Calculated properties

HSE06+rVV10 on r2SCAN+rVV10 geometries gives one Mn atom on substrate-free monolayer 1H-WS2 with an isolated O_S point defect in the top S sublayer (remark: not checked against measurements; assumes that the spin changes freely) an Ea for penetration of the sheet from above, from the landing site of 4.42 eV and a through-layer migration barrier for an atom landing on the lower face, relative to its landing site of 3.96 eV.

rev-vdW-DF2 on r2SCAN+rVV10 geometries predicts that one Li atom on free-standing monolayer 1H-MoTe2 with one Mo vacancy (remark: not checked against measurements; a trap on the path costs more to leave; assumes that the spin changes freely; leaving the opening costs more) has an activation energy for penetration of the sheet from the site where it lands of 0.36 eV.

r2SCAN+rVV10 predicts that Ru on free-standing pristine 1L 1H-WSe2 under +6% biaxial strain (tensile) (remark: not checked against measurements; a trap on the path costs more to leave) has an activation energy for penetration of the sheet from the site where it lands of 0.08 eV.

rev-vdW-DF2 on r2SCAN+rVV10 geometries gives one Mo atom on free-standing monolayer 1H-MoSe2 with O in place of one Se of the upper face (remark: not checked against measurements; a trap on the path costs more to leave; from below, a trap on the path costs more to leave; assumes that the spin changes freely; this method shows no barrier at that structure) a through-layer migration barrier for an atom landing on the lower face, relative to its landing site of -0.05 eV.

r2SCAN+rVV10 predicts that Rh single atom + V_S(top) + V_S(bottom), nearest pair, in free-standing 1T-ZrS2 monolayer (remark: not checked against measurements; the empty opening is metastable; leaving the opening costs more) has an activation energy for penetration of the sheet from the site where it lands of 1.24 eV.

r2SCAN+rVV10 predicts that a single Ag adatom on free-standing monolayer h-BN with one B monovacancy under 4% biaxial tensile strain (remark: not checked against measurements; leaving the opening costs more) has an activation energy for penetration of the sheet from the site where it lands of 1.20 eV.

r2SCAN+rVV10 predicts that one Ir atom on free-standing monolayer 1T-HfS2 with two S vacancies, one in each face and as close as they can be (remark: not checked against measurements; leaving the opening costs more) has an activation energy for penetration of the sheet from the site where it lands of 2.43 eV.

r2SCAN+rVV10 gives Cs (single atom) / free-standing pristine 1L 1T-TiS2 (remark: not checked against measurements) an activation energy for penetration of the sheet from the site where it lands of 8.10 eV.

r2SCAN+rVV10 gives a single Ga atom on free-standing graphene with a three-atom vacancy (remark: not checked against measurements; the path didn't fully converge; a trap on the path costs more to leave; leaving the opening costs more) an activation energy for penetration of the sheet from the site where it lands of 0.14 eV.

rev-vdW-DF2 on r2SCAN+rVV10 geometries gives Ir adatom on freestanding 1H-MoS2 (monolayer) with one Mo atom substituted by Nb (remark: not checked against measurements; assumes that the spin changes freely) an activation energy for penetration of the sheet from the site where it lands of 2.98 eV.

rev-vdW-DF2 on r2SCAN+rVV10 geometries predicts that single Mn atom on freestanding 1T-SnS2 monolayer with one S vacancy in the top S layer (remark: not checked against measurements; a trap on the path costs more to leave; from below, a trap on the path costs more to leave; assumes that the spin changes freely) has a through-layer migration barrier for an atom landing on the lower face, relative to its landing site of 0.69 eV.

HSE06+rVV10 on r2SCAN+rVV10 geometries predicts that single Au atom on Se-deficient freestanding monolayer InSe, one Se atom removed from the top surface (remark: not checked against measurements) has an Ea for penetration of the sheet from above, from the landing site of 2.15 eV and a through-layer migration barrier for an atom landing on the lower face, relative to its landing site of 0.08 eV.